Computed values

Within DFT (r2SCAN), an O atom (bonded to 3 In and 1 Zn; 2.55 Å from the defect) at interstitial H (charge -1; as H on metal; nearest metals In at 2.0 Å, In at 2.0 Å, In at 2.5 Å, In at 3.0 Å and Zn at 3.1 Å) in amorphous In-Ga-Zn oxide (In:Ga:Zn = 10:1:1) (remark: such values missed their lab check; a learned potential made the glass; usually not the lowest form at this charge) is found to have a ¹⁷O quadrupolar coupling constant C_Q of -2.09 MHz and an electric-field-gradient (EFG) asymmetry η of 0.74. The reaction HfCl4 → HfCl3* + Cl* on amorphous InGaZnO4 with 6.9 OH per nm² (1.16 nm² cell) was studied in HSE06-D3(BJ)//r²SCAN+rVV10 (remark: r2SCAN+rVV10 missed its lab check on barriers; a lower path may exist; an unconfirmed saddle; one patch of a glass that a learned potential made; other bonds change too; the slab has a lower form), where its TS energy relative to separated reactants equals -1.86 eV. Within DFT (r2SCAN), Mo-doped Σ7 (21-30)[0001] symmetric tilt grain boundary of hcp Ru (replacing Ru at the most open boundary site, coverage of one solute atom per 0.61 nm²) (remark: this method missed its lab check) is found to have an energy change on moving the solute from a substitutional site in bulk Ru to the segregation site of -0.41 eV. C_O in monoclinic HfO2 (on O bonded to 3 Hf at 2.08 Å on average, magnetization 0 μB per cell at charge +6 and 1 μB per cell at charge +5) was studied in DD-r²SCAN (remark: it has rearranged away from the named sites; one charge is never the lowest (negative U); an unsure charge correction), where its (6+/5+) charge transition level above the VBM equals 3.07 eV and its (6+/5+) charge transition level below the CBM equals 3.51 eV. As1 Cu1 Li2 (space group No. 194) (relaxed using the r2SCAN functional) was studied in hybrid DFT (HSE06), where its ballistic conductance per unit area across the (0001) plane equals 0.0335 ×10¹⁵ S/m², its ballistic conductance per unit area across the (10-10) plane equals 0.0740 ×10¹⁵ S/m², its ballistic conductance per unit area across the (11-20) plane equals 0.0733 ×10¹⁵ S/m² and its ballistic conductance per unit area across the (10-11) plane equals 0.0697 ×10¹⁵ S/m². Within ωB97M-V//ωB97X-D3(BJ), the gas-phase dissociative ionization e⁻ + Ga(OEt)3 → Ga(OEt)2⁺ + OEt + 2 e⁻ (remark: not checked against measurements; a structure keeps a stray imaginary mode) is found to have a 0 K thermochemical limit for the reaction of 10.66 eV. The band of the Si-H stretch of SiH bonded to two Si (one mode per cell) at the reacting site after the step H* + H* → H2(g) (with both atoms from the first of two neighbouring top atoms that aren't dimerised (SiH-H and SiH-H); each site atom also has an outer H) on (2×1) phase of H-covered Si(001) (in-plane cell area of 2.4 nm²) was studied in DFT-PBEsol (remark: the product may have lower forms), where its ν̃_harm equals 2091 cm^-1. H_i point defect near the interface of a-HfO2 on a-In3GaZn2O8 (amorphous In3GaZn2O8 layer, 0.8 Å away from interface 2, bonded to 1 oxygen when the charge is +1 and to 1 indium when it is -1) was studied in DFT (r2SCAN) (remark: one site in one model; one charge is only metastable; the same calculation in HSE06 missed its lab check), where its +1/-1 trap level above the valence band edge of amorphous In3GaZn2O8 equals 2.66 eV. Within DFT-PBEsol, Ca-doped monoclinic HfO2 (P21/c) with Ca on 9.38% of cation sites and charge-compensating vacancies on 4.69% of O sites (unstressed, disorder represented by a single Hf29Ca3O61 quasirandom cell) is found to have a direction-averaged clamped-strain static permittivity of 17.5, a lowest eigenvalue of the clamped static dielectric tensor of 15.4, an ε_2^S (static, ε_1^S ≤ ε_2^S ≤ ε_3^S, principal values) of 17.9 and a largest principal static dielectric constant at fixed strain of 19.0. rock-salt HfN (space group No. 225) (relaxed using the r2SCAN functional) was studied in r²SCAN + Boltzmann transport with a constant relaxation time (remark: this method missed its lab check on Hall coefficients for a constant mean free path), where its ordinary low-field Hall coefficient R_H at 295 K (negative for electrons) equals -1.22 ×10⁻¹⁰ m³/C. AlH2Cl on Al/Co-terminated CoAl(110) was studied in detailed balance with unit sticking on RPBE//rev-vdW-DF2 (remark: the same calculation in rev-vdW-DF2 missed its lab check on binding energies), where its log10(k_d/s⁻¹) for desorption at 200 °C equals -14.8, its log10(k_d/s⁻¹) for desorption at 300 °C equals -9.5 and its log10(k_d/s⁻¹) for desorption at 400 °C equals -5.8. H loss from SiH3N(C(CH3)(NCH3))(CH3)* to give SiH2N(C(CH3)(NCH3))(CH3)* + H* on the Rh(111) facet was studied in RPBE//rev-vdW-DF2 (remark: it probably has a faster way to split; only an estimate, as no saddle converged; a reactant or product has no intact minimum), where its TS energy vs. gas-phase reactant equals 0.30 eV.